In the lab, Ru (P63/mmc) shows a C33 of 624 GPa (hexagonal, single crystal, 298 K), a C44 of 180.6 GPa (hexagonal, single crystal, 298 K), a Poisson's ratio of 0.25 (hcp, 298 K, annealed), a longitudinal speed of sound of 6530 m/s (hcp, 293 K), a transverse speed of sound of 3740 m/s, or 3.74 km/s (hcp) and a Debye temperature of 600 K (hexagonal, approximate).
Task: estimate the DFT-r2SCAN result for hcp Ru [P63/mmc].
Answer: elastic constant C33 675.9 GPa, elastic constant C44 195.8 GPa, Poisson's ratio (Hill average) 0.249, longitudinal speed of sound in a polycrystal 7.041 km/s, transverse speed of sound in a polycrystal 4.070 km/s and elastic Debye temperature 564.3 K